Calculated properties

formula & symmetry & system & method & calculated VBM–CBM gap [eV] & expt. \\
\hline
Al$_4$WTa & P4/mmm & - & PBE & 0.00 & - \\
TiSiC$_2$ & R3m & - & PBE0 & 2.79 & - \\
YGaN2 & P-4m2 & -3% biaxial strain in the (001) plane & PBE0@PBE & 2.42 & - \\
B1 SrSe & - & at 2 gigapascals & PBEsol & 1.94 & SrSe (NaCl structure, Fm-3m) at ambient pressure: band gap 3.81 eV (2 K, indirect, X-Gamma) \\